First-principles data

La_Hf at the 180° domain wall on (010) in polar orthorhombic HfO2 (space group Pca2_1), tetragonal pattern maintained, polar layers aligned, -2% biaxial strain orthogonal to the polar axis, defect charge q = -1, located at (0, 0, 0) of the non-polar parent cell, one defect per 52 Å² of wall | r2SCAN+rVV10 (remark: not checked against measurements; the wall slides freely from some places; uncorrected for its images' field, which can attract the wall) | energy of attraction between the defect and the domain wall (negative if they repel): 0.361 eV